Computed values

Calculations on the etch step (*Ge)3GeH + NF2(g) → (*Ge)3Ge• + NHF2(g) (NF2• taking H) on Ge(111), with one H on each top Ge atom (1.25 nm² cell) with HSE06-D3(BJ)//r²SCAN+rVV10 with a ωB97M-V cluster correction (remark: r2SCAN+rVV10 missed its lab check on barriers; semilocal DFT tends to lower or remove radicals' barriers) yield an activation barrier relative to the adsorbed reactants of 0.50 eV, a relative TS energy (separated reactants = 0) of 0.40 eV, a transition-state energy relative to the adsorbed products of 0.79 eV and an overall activation energy (maximum energy rise from any state to any later state, desorption included) of 0.50 eV.
Calculations on the etch step (*N)2(*NH)SiH + H2O(g) → (*N)2(*NH)Si(OH) + H2(g) (H2O replacing H) on (0001) face of β-Si3N4 carrying 6.0 Si–H and 6.0 NH per nm² (1.50 nm² surface cell) with rev-vdW-DF2//r²SCAN+rVV10 (remark: r2SCAN+rVV10 missed its lab check on barriers) yield an activation barrier relative to the adsorbed reactants of 1.67 eV, a relative TS energy (separated reactants = 0) of 1.30 eV, a transition-state energy relative to the adsorbed products of 2.36 eV and an overall activation energy (maximum energy rise from any state to any later state, desorption included) of 1.67 eV.
Calculations on the reaction O-H* + O-Hf(OtBu)3* → (O)2Hf(OtBu)2* + tBuOH (later ligand exchange; following O-H* + Hf(OtBu)4 → O-Hf(OtBu)3* + tBuOH; the grafted Hf is bonded to two O of the surface) on hydroxylated monoclinic-phase HfO2 (-111), OH site density 2.3 per nm² terminal plus 2.3 per nm² bridging (1.31 nm² surface cell) with rev-vdW-DF2//r²SCAN+rVV10 (remark: r2SCAN+rVV10 missed its lab check on barriers; a higher saddle may lie on the way; a lower path may exist; may be largely strain; the saddle may be that of another motion) yield an activation energy E_a of 1.43 eV and a barrier for the back reaction of the adsorbed products of 0.21 eV.
Calculations on the ligand transfer F* + TiCl4 → Cl* + TiFCl3, which hands Cl to a top Ca atom (originally bonded to 7 F) on CaF2 surface with (111) orientation (1.52 nm² surface cell) with r²SCAN+rVV10 (remark: this method missed its lab check on barriers; a higher saddle may lie on the way) yield an activation barrier relative to the adsorbed state of 0.59 eV, a transition-state energy vs. reactants at infinite separation of -0.56 eV and an E_TS − E_products(ads) of 0.99 eV.
Calculations on the reaction AlCl3(g) + H* → AlCl2* + HCl(g) (exchange with a surface group; the molecule's Cl atom bonds to the surface group's H atom, and the rest of the molecule stays on the surface) at a surface N adatom on H-covered 2×2 InN(0001) with adsorbed N adatoms (1.30 nm² surface cell) with r²SCAN+rVV10 (remark: not checked against measurements; a lower path may exist; the saddle may be that of another motion) yield an activation barrier relative to the adsorbed state of 3.19 eV, a saddle-point energy relative to the separated reactants of -0.11 eV, a barrier for the back reaction of the adsorbed products of 0.13 eV and an overall activation energy, largest rise from any state to a later one, with desorption included of 3.52 eV.
Calculations on the reaction H* + H* → H2(g) (recombinative desorption) at two top atoms that face each other across a trough (Ga-H and As-H) on GaAs (110) surface, otherwise clean (1.35 nm² surface cell) with ωB97M-V//r²SCAN+rVV10 (remark: r2SCAN+rVV10 missed its lab check on barriers) yield an activation energy E_a of 1.02 eV and a barrier for the back reaction of the adsorbed products of 1.32 eV.
Calculations on the etch step (*Si)2Si(OH)2 + OH(g) → (*Si)Si(OH)3 + *Si• (OH• breaking the Si-Si back bond; once the site has reacted with 1 H2O) on Si(111) capped by a monolayer of H, one on each topmost Si (1.15 nm² surface cell) with r²SCAN+rVV10 (remark: this method missed its lab check on barriers; no saddle was found; semilocal DFT tends to lower or remove radicals' barriers; the path was followed in a higher electronic state) yield a transition-state energy relative to the initial state of the path of 0.00 eV.
Calculations on the etch step (*O)SiF3 + HCOOH(g) → *OH + SiF3(OCHO)(g) (HCOOH breaking the last Si-O back bond; once the site has reacted with 2 HF) on α-cristobalite SiO2(101) slab terminated by 4.9 single Si–OH groups per nm² of surface (1.63 nm² surface cell) with RPBE//r²SCAN+rVV10 (remark: r2SCAN+rVV10 missed its lab check on barriers; a higher saddle may lie on the way; the saddle covers only a later part of the step; the saddle may be that of another motion) yield an activation barrier relative to the adsorbed reactants of 1.42 eV, a relative TS energy (separated reactants = 0) of 1.32 eV and an overall activation energy (maximum energy rise from any state to any later state, desorption included) of 1.42 eV.
With r²SCAN+rVV10, we obtain for the ligand transfer F* + AlCl3 → Cl* + AlFCl2, which hands Cl to a top In atom (originally bonded to 6 F) on InF3(01-12) (1.17 nm² cell) (remark: this method missed its lab check on barriers; a higher saddle may lie on the way; a lower path may exist) an activation barrier relative to the adsorbed state of 0.61 eV, a transition-state energy vs. reactants at infinite separation of -1.91 eV and an E_TS − E_products(ads) of 0.13 eV.
With HSE06-D3(BJ)//r²SCAN+rVV10 with a CCSD(T) cluster correction, we obtain for the reaction Ga(CH3)2* + H* → GaCH3* + CH4(g) (elimination from an adsorbed fragment; the group's CH3 leaves with the other site's H) at two bonded surface atoms (Ge-Ga(CH3)2 and Ge-H) on otherwise H-passivated Si(110) surface (1.25 nm² supercell) (remark: not checked against measurements) an E_a of 2.12 eV and a transition-state energy relative to the adsorbed products of 1.42 eV.
Calculations on the ligand transfer Cl* + HCOOH → HCOO* + HCl, which hands HCOO to a top Ga atom (originally bonded to 3 N and 2 Cl) on GaN(0001), with three Cl for every four top Ga atoms (1.05 nm² cell) with RPBE//r²SCAN+rVV10 (remark: r2SCAN+rVV10 missed its lab check on barriers; a higher saddle may lie on the way; the polar slab has an unscreened field) yield an activation barrier relative to the adsorbed state of 1.19 eV and a transition-state energy vs. reactants at infinite separation of 1.65 eV.
Calculations on the reaction Si-C + H2S → Si-SH + H-C of one molecule with one Si-C bond in amorphous SiOCN containing 11 atomic percent hydrogen (modeled as Si40O40N18C10H14) (1.98 Å bond (chosen for low TS and low product), Si attacked with 2 O, 1 N and 1 C neighbours, leaving C with 2 H and 2 Si neighbours at 97°, 109° and 140° to the bond) with PBE0-D3(BJ) on r²SCAN+rVV10 geometries (remark: barely checked against measurements; the glass is a bond-switching model; probably about 0.2 eV too low, to judge by coupled cluster on molecules) yield an E_TS − E(lowest state of the molecule beside the bond) of 1.09 eV.